PBE+D3(BJ) run on trigonal VPt₂Se₆ (#164) finished: density = 8.427 g/cm³, mean distance to the nearest neighbour = 2.518 Å, lattice constant a = 3.680 Å, lattice constant c = 15.37 Å, mean distance from the V site to its 6 nearest neighbours = 2.546 Å
PBE run on trigonal GaB₂Sb₃ (#156) finished: density = 5.808 g/cm³, mean distance to the nearest neighbour = 2.344 Å, lattice constant a = 3.918 Å, lattice constant c = 9.821 Å, mean distance from the B site to its 4 nearest neighbours = 2.351 Å
PBE run on orthorhombic ZrTaSi₂ (#65) finished: density = 8.059 g/cm³, mean distance to the nearest neighbour = 2.645 Å, lattice constant a = 3.732 Å, lattice constant b = 4.746 Å, lattice constant c = 7.641 Å, mean distance from the Zr site to its 12 nearest neighbours = 2.945 Å
PBEsol run on rhombohedral Nb₂Ta₃C₅ (#160) finished: density = 9.996 g/cm³, mean distance to the nearest neighbour = 2.098 Å, lattice constant a = 3.612 Å, lattice constant c = 34.79 Å, mean distance from the Ta site to its 4 nearest neighbours = 2.103 Å
PBEsol run on cubic NbC (#216) finished: density = 6.328 g/cm³, mean distance to the nearest neighbour = 2.075 Å, lattice constant a = 4.793 Å, mean distance from the Nb site to its 4 nearest neighbours = 2.075 Å; vs lab value: NbC (Fm-3m): density = 7.8 g/cm³ (298 K)
PBEsol run on Co3NiCu3Hg (P-6m2) finished: density = 10.82 g/cm³, mean distance to the nearest neighbour = 2.485 Å, lattice constant a = 5.132 Å, lattice constant c = 4.216 Å, mean distance from the Hg site to its 12 nearest neighbours = 2.594 Å
PBEsol run on NaCl-type InP finished: density = 5.945 g/cm³, mean distance to the nearest neighbour = 2.731 Å, lattice constant a = 5.461 Å, mean distance from the P site to its 6 nearest neighbours = 2.731 Å; vs lab value: InP (cubic, F-43m): density = 4.81 g/cm³ (300 K)
PBEsol run on rhombohedral GeSc₂Se₂Te₂ (#166) finished: density = 4.943 g/cm³, mean distance to the nearest neighbour = 2.658 Å, lattice constant a = 3.786 Å, lattice constant c = 46.75 Å, mean distance from the Sc site to its 6 nearest neighbours = 3.172 Å
PBE run on cubic Mn (#229) (remark: not the ground state) finished: density = 8.280 g/cm³, mean distance to the nearest neighbour = 2.428 Å, lattice constant a = 2.804 Å, mean distance from the Mn site to its 8 nearest neighbours = 2.428 Å; vs lab value: Mn (α, I-43m): density = 7.4 g/cm³ (298 K)
PBEsol run on orthorhombic B₃Al₂P₃As₂ (#44) finished: density = 3.497 g/cm³, mean distance to the nearest neighbour = 2.104 Å, lattice constant a = 3.459 Å, lattice constant b = 3.492 Å, lattice constant c = 25.88 Å, mean distance from the B site to its 4 nearest neighbours = 2.061 Å
r2SCAN run on NaLaW2O8 (I-4) finished: density = 6.570 g/cm³, mean distance to the nearest neighbour = 1.914 Å, lattice constant a = 5.365 Å, lattice constant c = 11.55 Å, mean distance from the La site to its 8 nearest neighbours = 2.508 Å
PBE run on rhombohedral Hg₂SeTe (#160) finished: density = 7.447 g/cm³, mean distance to the nearest neighbour = 2.754 Å, lattice constant a = 4.577 Å, lattice constant c = 22.40 Å, shortest distance from Hg to another atom = 2.699 Å